{"compound": "Sc3NiAl5", "space_group": "P31m", "system": "neutral Ar interstitial, 27-atom cell, from the pure elements", "method": "OFR2", "remark": "doubtful: it includes the strain energy of another functional's geometry", "formation energy [eV]": 6.26}
{"compound": "TaW2", "space_group": "No. 139", "system": "neutral tungsten vacancy defect (Vac_W), 27-site supercell, μ_W at the W-rich limit", "method": "DFT (r2SCAN)", "formation energy [eV]": 4.13}
{"compound": "GeHf2O8Sn", "space_group": "No. 12", "system": "neutral hafnium vacancy defect (Vac_Hf), 36-atom supercell, referenced to the pure elements", "method": "hybrid DFT (HSE06)", "remark": "doubtful: it includes the strain energy of another functional's geometry", "formation energy [eV]": 17.68}
{"compound": "Ca2CuGe3Pt4", "space_group": "No. 115", "system": "neutral germanium vacancy defect (Vac_Ge) (5-fold site), 30-atom supercell, referenced to the pure elements", "method": "AM05", "remark": "doubtful: it includes the strain energy of another functional's geometry", "formation energy [eV]": 2.13}
{"compound": "Ga2RaSe6Si", "space_group": "No. 1", "system": "neutral selenium interstitial (Se_i), 30-atom supercell, referenced to the pure elements", "method": "r2SCAN+rVV10", "remark": "doubtful: it includes the strain energy of another functional's geometry", "formation energy [eV]": 1.51}
{"compound": "Y2ZnAl3", "space_group": "Fmmm", "system": "neutral Y vacancy (next to 8 Al, 2 Y and 4 Zn), 36-atom cell, from the pure elements", "method": "AM05", "remark": "doubtful: it includes the strain energy of another functional's geometry", "formation energy [eV]": 3.59}
{"compound": "C3N2Zr5", "space_group": "No. 166", "system": "neutral nitrogen vacancy defect (Vac_N), 40-atom supercell, referenced to the pure elements", "method": "DFT (PBEsol)", "formation energy [eV]": 3.29}
{"compound": "Cu2Pd", "space_group": "No. 139", "system": "neutral hydrogen interstitial (H_i), 27-site supercell, μ_Pd at the Pd-rich limit", "method": "DFT (PBEsol)", "formation energy [eV]": -0.05}
{"compound": "CaPbSr2Te4", "space_group": "No. 10", "system": "neutral tellurium vacancy defect (Vac_Te) (next to 1 Ca, 2 Pb and 3 Sr), 32-atom supercell, referenced to the pure elements", "method": "hybrid DFT (HSE06)", "remark": "doubtful: it includes the strain energy of another functional's geometry", "formation energy [eV]": 3.41}
{"compound": "Sc3Ni8Sn", "space_group": "Cm", "system": "neutral Ni vacancy (site 1 of 4), 36-atom cell, from the pure elements", "method": "hybrid DFT (HSE06)", "remark": "doubtful: it includes the strain energy of another functional's geometry", "formation energy [eV]": 1.21}
{"compound": "Cd3Hg2Te6Zn", "space_group": "No. 6", "system": "neutral cadmium-on-tellurium antisite (Cd_Te) (site 1 of 6), 24-atom supercell, referenced to the pure elements", "method": "DFT (r2SCAN)", "formation energy [eV]": 2.26}
{"compound": "K3TiNb2O9", "space_group": "P-3m1", "system": "neutral O vacancy (next to 2 Nb), 30-atom cell, from the pure elements", "method": "mBEEF", "remark": "doubtful: it includes the strain energy of another functional's geometry", "formation energy [eV]": -0.34}
{"compound": "GaInPSb", "space_group": "No. 24", "system": "neutral phosphorus-on-gallium antisite (P_Ga), 32-atom supercell, referenced to the pure elements", "method": "DFT (r2SCAN)", "formation energy [eV]": 2.35}
{"compound": "TaNbSn", "space_group": "I4mm", "system": "neutral Ta vacancy, 27-atom cell, from the pure elements", "method": "hybrid DFT (HSE06)", "remark": "doubtful: it includes the strain energy of another functional's geometry", "formation energy [eV]": 2.21}
{"compound": "CaMgGe", "space_group": "P31m", "system": "neutral Ge vacancy (next to 3 Ca and 6 Mg), 27-atom cell, from the pure elements", "method": "DFT (PBEsol)", "formation energy [eV]": 2.67}
{"compound": "AuLi7N2", "space_group": "No. 65", "system": "neutral lithium vacancy defect (Vac_Li) (12-fold site), 40-atom supercell, referenced to the pure elements", "method": "hybrid DFT (HSE06)", "remark": "doubtful: it includes the strain energy of another functional's geometry", "formation energy [eV]": 2.92}
{"compound": "Pd2W", "space_group": "No. 139", "system": "neutral palladium vacancy defect (Vac_Pd), 27-site supercell, μ_Pd at the Pd-rich limit", "method": "PET-OMat-S (machine-learned potential)", "formation energy [eV]": 2.17}
{"compound": "HfNi2Rh", "space_group": "No. 123", "system": "neutral rhodium vacancy defect (Vac_Rh), 32-atom supercell, referenced to the pure elements", "method": "DFT (r2SCAN)", "formation energy [eV]": 2.34}
{"compound": "CoFeTa4", "space_group": "No. 97", "system": "neutral cobalt vacancy defect (Vac_Co), 24-atom supercell, referenced to the pure elements", "method": "MACE-MPA-0 (machine-learned potential)", "formation energy [eV]": 2.51}
{"compound": "C3NS4Y8", "space_group": "No. 166", "system": "neutral carbon vacancy defect (Vac_C), 32-atom supercell, referenced to the pure elements", "method": "r2SCAN+D3(BJ)", "formation energy [eV]": 2.19}
{"compound": "Cs2P2Pt", "space_group": "No. 63", "system": "neutral helium interstitial (He_i), 30-atom supercell, referenced to the pure elements", "method": "DFT (PBEsol)", "formation energy [eV]": 0.38}
{"compound": "AlCo3Ge4Y2", "space_group": "No. 115", "system": "neutral germanium-on-cobalt antisite (Ge_Co) (5-fold site), 30-atom supercell, referenced to the pure elements", "method": "DFT (r2SCAN)", "remark": "doubtful: it includes the strain energy of another functional's geometry", "formation energy [eV]": 0.98}
{"compound": "Ni12Pt2Si7", "space_group": "No. 174", "system": "neutral platinum vacancy defect (Vac_Pt) (site 1 of 2), 42-atom supercell, referenced to the pure elements", "method": "hybrid DFT (HSE06)", "remark": "doubtful: it includes the strain energy of another functional's geometry", "formation energy [eV]": 1.50}
{"compound": "Al2BaSe2Te2", "space_group": "No. 66", "system": "neutral aluminum vacancy defect (Vac_Al), 28-atom supercell, referenced to the pure elements", "method": "DFT (LDA)", "remark": "doubtful: it includes the strain energy of another functional's geometry", "formation energy [eV]": 3.74}
{"compound": "Mo5TaW2", "space_group": "No. 139", "system": "neutral tungsten-on-tantalum antisite (W_Ta), 32-atom supercell, referenced to the pure elements", "method": "DFT (r2SCAN)", "formation energy [eV]": 0.55}
{"compound": "BiBrSe", "system": "neutral selenium vacancy defect (Vac_Se) in a sheet, 36-atom supercell, referenced to the pure elements", "method": "MACE-MPA-0 (machine-learned potential)", "formation energy [eV]": 2.22}
{"compound": "Cu2IrMg", "space_group": "No. 123", "system": "neutral oxygen interstitial (O_i), 32-atom supercell, referenced to the pure elements", "method": "DFT (PBEsol)", "formation energy [eV]": -0.49}
{"compound": "Hg6ZnSe3Te4", "space_group": "Cm", "system": "neutral Se-on-Hg antisite (site 5 of 6), 42-atom cell, from the pure elements", "method": "PET-OMAD-S (machine-learned potential)", "formation energy [eV]": 1.20}
{"compound": "In4Mg7Sn", "space_group": "No. 164", "system": "neutral magnesium vacancy defect (Vac_Mg) (site 4 of 4), 48-atom supercell, referenced to the pure elements", "method": "DFT (r2SCAN)", "remark": "doubtful", "formation energy [eV]": 0.86}
{"compound": "HfPtS6Sn", "space_group": "No. 156", "system": "neutral sulfur vacancy defect (Vac_S) (site 1 of 6), 36-atom supercell, referenced to the pure elements", "method": "HSE06+D3(BJ)", "remark": "doubtful: it includes the strain energy of another functional's geometry", "formation energy [eV]": 2.88}
{"compound": "BiIn2O8Ru", "space_group": "No. 65", "system": "neutral oxygen vacancy defect (Vac_O) (next to 1 Bi, 1 In and 1 Ru), 24-atom supercell, referenced to the pure elements", "method": "hybrid DFT (HSE06)", "remark": "doubtful: it includes the strain energy of another functional's geometry", "formation energy [eV]": 1.54}
{"compound": "NbRuTiW", "space_group": "No. 47", "system": "neutral niobium-on-ruthenium antisite (Nb_Ru), 32-atom supercell, referenced to the pure elements", "method": "DFT (r2SCAN)", "formation energy [eV]": 1.42}